DFT results

barium bismuth oxide (Ba2Bi2O5) in #11 was studied in r2SCAN+U, where its modulus of rigidity equals 22 GPa and its E-modulus equals 55 GPa. Within DFT (r2SCAN), mercury germanide (Hg3Ge23) in #223 is found to have a modulus of rigidity of 47 GPa and an E-modulus of 113 GPa. Within DFT (r2SCAN), Ba2Sr3Ni2Sc4Si2O10 in I4/mmm is found to have a modulus of rigidity of 56 GPa and an E-modulus of 143 GPa. cadmium telluromolybdate in #113 was studied in DFT (r2SCAN), where its modulus of rigidity equals 21 GPa and its E-modulus equals 57 GPa. Within r2SCAN+rVV10, ordered Hg0.3Cd0.7F2 in #12 is found to have a modulus of rigidity of 31 GPa and an E-modulus of 85 GPa. the Fe-Co compound Fe3Co7 in #166 was studied in DFT (r2SCAN), where its modulus of rigidity equals 104 GPa and its E-modulus equals 265 GPa. Within DFT (r2SCAN), the Yb-Ag-Sn compound YbAgSn in #187 is found to have a modulus of rigidity of 38 GPa and an E-modulus of 94 GPa. KBaInP2 in Pbcm was studied in r2SCAN+rVV10, where its modulus of rigidity equals 13 GPa and its E-modulus equals 34 GPa. nickel aluminum silicide (Ni9AlSi2) in #164 was studied in DFT (r2SCAN), where its modulus of rigidity equals 116 GPa and its E-modulus equals 297 GPa. TlFe(CO3)(TeO3) in P1 was studied in r2SCAN+U+rVV10, where its modulus of rigidity equals 14 GPa and its E-modulus equals 37 GPa. Within DFT (r2SCAN), ordered Ta0.5Nb1.5In5 in #38 is found to have a modulus of rigidity of 62 GPa and an E-modulus of 155 GPa. thorium cobalt silicide (ThCo3Si2) in #191 was studied in DFT (r2SCAN), where its modulus of rigidity equals 82 GPa and its E-modulus equals 212 GPa. Within DFT (r2SCAN), nickel monosilicide in #63 is found to have a modulus of rigidity of 46 GPa and an E-modulus of 127 GPa. In experiments on NiSi (Pnma), the Young's modulus is 132 GPa (average for polycrystalline thin film). Within r2SCAN+rVV10, magnesium bismuthate in #162 is found to have a modulus of rigidity of 30 GPa and an E-modulus of 77 GPa. Within DFT (r2SCAN), Lu2HfO4S in #166 is found to have a modulus of rigidity of 86 GPa and an E-modulus of 221 GPa. Within r2SCAN+rVV10, La2TeS2 in #164 is found to have a modulus of rigidity of 25 GPa and an E-modulus of 66 GPa.